Simulation summary

We ran DFT-r2SCAN on the (001) surface plane of lithium calcium iridium germanide (LiCaIr₄Ge₄) (P4/mmm, no. 123) and found that its work function is 3.56 eV.
We ran DFT-r2SCAN on the (310) surface of Ta2NbB2 (P4/mbm) and found that its work function is 4.20 eV.
When intermetallic Er₃Rh₃Ga₈(123) surface (Immm, no. 71) is calculated with DFT-r2SCAN, the work function is 4.23 eV.
We ran DFT-r2SCAN on intermetallic Y₆MgFe₂(010) surface (Immm, no. 71) and found that its work function is 2.88 eV.
When the (110) surface of LiAl12 (I4/mmm) is calculated with DFT-r2SCAN, the work function is 3.93 eV.
We ran r2SCAN+rVV10 on HfSbTe(010) surface (Immm, no. 71) and found that its work function is 4.76 eV.
When the (10-11) surface of GdNi3 (R-3m) is calculated with DFT-r2SCAN, the work function is 3.06 eV.
When the (012) surface plane of tungsten silicide (W₂Si) (Fddd, no. 70) is calculated with DFT-r2SCAN, the work function is 4.52 eV.
We ran DFT-r2SCAN on intermetallic Mn₂Ga₂Sn(111̄) surface (C2/m, no. 12) and found that its work function is 4.01 eV.
We ran DFT-r2SCAN on intermetallic V₆Fe₇(011̄5) surface (R3̄m, no. 166) and found that its work function is 4.15 eV.
We ran DFT-r2SCAN on the (011) surface plane of calcium rhodium silicide (CaRh₃Si₂) (Imma, no. 74) and found that its work function is 2.82 eV.
When the (110) surface plane of yttrium palladium germanide (YPd₂Ge) (Pnma, no. 62) is calculated with DFT-r2SCAN, the work function is 4.11 eV.
We ran vdW-DF-cx on the (010) surface plane of tantalum telluride (TaTe₅) (Cmcm, no. 63) and found that its work function is 4.31 eV.
When intermetallic TiMn₂Al₅(116) surface (I4/mmm, no. 139) is calculated with DFT-r2SCAN, the work function is 4.32 eV.
We ran r2SCAN+rVV10 on the (100) surface of AgSbTe (C2/m) and found that its work function is 4.59 eV.
When intermetallic Mg₂HfIn₃(102) surface (P4/mmm, no. 123) is calculated with DFT-r2SCAN, the work function is 3.94 eV.
When the (510) surface plane of zirconium silicide (Zr₃Si) (P4₂/n, no. 86) is calculated with DFT-PBEsol, the work function is 3.62 eV.
We ran r2SCAN+rVV10 on Sc₄As₃Te(201) surface (Cmmm, no. 65) and found that its work function is 3.76 eV.
We ran r2SCAN+rVV10 on the (310) surface of Ta4Ru (I4/m) and found that its work function is 4.78 eV.
When the (101̄2) surface plane of aluminum zirconium nitride (AlZr₄N₃) (P6₃/mmc, no. 194) is calculated with DFT-r2SCAN, the work function is 3.05 eV.
We ran RPBE on the (010) surface of Pd2B (Pnnm) and found that its work function is 4.33 eV.
When intermetallic Ca₃Au₂Bi₂(131) surface (Cmmm, no. 65) is calculated with r2SCAN+rVV10, the work function is 3.56 eV.
When the (102) surface plane of silver copper tin telluride (AgCuSnTe₃) (P2₁/m, no. 11) is calculated with r2SCAN+rVV10, the work function is 5.06 eV.
We ran DFT-r2SCAN on intermetallic Fe₅Co₄(110) surface (I4/mmm, no. 139) and found that its work function is 4.90 eV.
We ran DFT-r2SCAN on the (201) surface plane of scandium telluride (Sc₄Te₅) (C2/m, no. 12) and found that its work function is 3.97 eV.
We ran DFT-r2SCAN on the (021) surface plane of hafnium gallium germanide (HfGaGe) (Cmcm, no. 63) and found that its work function is 4.17 eV.
When trinickel boride(110) surface (Pnma, no. 62) (no spin) is calculated with DFT-r2SCAN, the work function is 5.20 eV.
When the (111) surface plane of titanium tantalum germanide (Ti₄TaGe₃) (I4/mcm, no. 140) is calculated with DFT-r2SCAN, the work function is 4.24 eV.
We ran DFT-r2SCAN on intermetallic Sc₂PdAg(102) surface (P4/mmm, no. 123) and found that its work function is 3.55 eV.
When the (001) surface of CsBaFe4As4 (P4/mmm) is calculated with DFT-r2SCAN, the work function is 0.84 eV.
We ran r2SCAN+rVV10 on the (112̄4) surface plane of yttrium rhodium silicide (YRh₂Si) (P6₃/mmc, no. 194) and found that its work function is 4.03 eV.
When Zr₅Se₂S₄(010) surface (C2/m, no. 12) is calculated with DFT-r2SCAN, the work function is 4.04 eV.